DFT results

* an adlayer of CN on Mo/Si-terminated tetragonal MoSi2(110), 1.25 nm² cell: rev-vdW-DF2 work function (0.8 per nm²) 4.64 eV, mean Bader charge per adsorbate (0.8 per nm²) -1.48 e, work function (2.4 per nm²) 6.61 eV, mean Bader charge per adsorbate (2.4 per nm²) -0.76 e, work function (5.6 per nm²) 7.74 eV, mean Bader charge per adsorbate (5.6 per nm²) -0.78 e
* amorphous phase of InGaZnO4 (270 K/ps quench), O atom (bonded to 1 In and 3 Ga; to 1 In and 2 Ga without the defect; 3.15 Å from the defect) at an O vacancy (charge +2; the missing O was bonded to 1 In, 2 Ga and 1 Zn; nearest metals Ga at 2.1 Å, In at 2.2 Å, Ga at 2.3 Å, Zn at 2.4 Å and Ga at 3.6 Å): LAK on r2SCAN geometries (remark: such values missed their lab check; a learned potential made the glass; the sign means little, as η is near 1) quadrupole coupling C_Q of ¹⁷O -2.43 MHz
* atomic F adsorbed on Rh(111) precovered with 23.8 B per nm², 1.01 nm² cell: rev-vdW-DF2 (remark: the surface itself rearranges; the layer has a lower arrangement that the search missed) shortest bond from adsorbate F to surface B 1.32 Å
* gaseous MnCpF, name: (cyclopentadienyl)fluoromanganese: ωB97M-V//ωB97X-D3(BJ) (remark: not checked against measurements; spin-contaminated) vertical ionization energy 8.44 eV
* HfN (hafnium(III) nitride) (Fm-3m), O(i) migration, O2 atmosphere at 1 bar, treated as a dilute solid solution with no compound precipitation: r2SCAN + harmonic transition-state theory (remark: not checked against measurements; beyond the dilute limit, so only a formal value) log10 of the permeability in atoms/(m s) (100 °C) -4.2, log10 of the permeability in atoms/(m s) (400 °C) 5.7, log10 of the permeability in atoms/(m s) (800 °C) 10.4
* the (42-61) twin boundary in WC-type MoP: RPBE (remark: not checked against measurements) work of separation 2.66 J/m²
* bare Ru(0001), NH3 adsorbed, 1.01 nm² cell: transition-state theory on rev-vdW-DF2//r2SCAN+rVV10 (remark: this method missed its lab check on desorption) Arrhenius activation energy of molecular desorption (250 °C) 1.05 eV, log10 of the rate constant of molecular desorption in s⁻¹ (150 °C) 2.9, log10 of the rate constant of molecular desorption in s⁻¹ (250 °C) 5.4, log10 of the rate constant of molecular desorption in s⁻¹ (350 °C) 7.0, log10 of the rate constant of molecular desorption in s⁻¹ (450 °C) 8.1
* amorphous In-Ga oxide (In:Ga = 1:1), O atom (bonded to 2 In and 2 Ga; 3.34 Å from the defect) at an O vacancy (charge +2; the missing O was bonded to 1 In and 2 Ga; nearest metals Ga at 2.3 Å, Ga at 2.3 Å, Ga at 2.6 Å, Ga at 2.8 Å and In at 3.1 Å): r2SCAN (remark: not checked against measurements; a learned potential made the glass; without the cell's charged background, about 0.2 eV higher per unit of positive charge; with the core hole its sign may differ) initial-state O 1s binding-energy shift (relative to its element's mean in the defect-free film) 0.47 eV, initial-state O 1s binding-energy shift (relative to the same atom without the defect) 0.15 eV
* gas-phase dissociative ionization e⁻ + Hf(OEt)4 → Hf(OEt)3⁺ + OEt + 2 e⁻: r2SCAN-D4//ωB97X-D3(BJ) (remark: not checked against measurements; a structure keeps a stray imaginary mode) thermochemical threshold energy at 0 K 10.66 eV
* the gas-phase ion-pair formation e⁻ + HfEt(NMe2)2 → Hf(NMe2)2⁺ + C2H5⁻ + e⁻: B2GP-PLYP-D3(BJ)//ωB97X-D3(BJ) (remark: not checked against measurements) thermochemical threshold energy at 0 K 8.74 eV
* removal of NH2 from gaseous HfCl2(NH2) to leave HfCl2: r2SCAN-D4//ωB97X-D3(BJ) (remark: not checked against measurements) bond dissociation energy at 0 K 4.65 eV
* gaseous ZnMe(NHMe), name: methyl(methylamido)zinc: PBE0-D3(BJ)//ωB97X-D3(BJ) (remark: not checked against measurements) vertical ionization energy 7.92 eV, adiabatic ionization energy 7.71 eV
* *Al(CH3)3Br + *TaBr4 → *Al(CH3)2Br + *Ta(CH3)Br4 on Al-terminated Al3Ta(110): rev-vdW-DF2 (remark: this method missed its lab check; only an estimate, as no saddle converged; further bonds break past the saddle) activation barrier from the separately adsorbed reactants 1.74 eV
* PtO2(ads) on Pt(111): rev-vdW-DF2 (remark: this method missed its lab check) adsorption energy (negative if bound) -3.01 eV, formation energy (against Pt(s), H2O(g) and H2(g)) 3.12 eV
* surface reaction CHCHCHCHCHO_ads → CHCCHCHCHO_ads + H_ads on single-crystal Mo(110): rev-vdW-DF2 (remark: this method missed its lab check) activation barrier from the adsorbed reactant 0.35 eV
* rock salt Ga0.75Sc0.25N with B on 2.08% of the cation sites, stress-free, one quasi-random Ga35Sc12BN48 cell: LDA (remark: not checked against measurements) lattice constant a 4.257 Å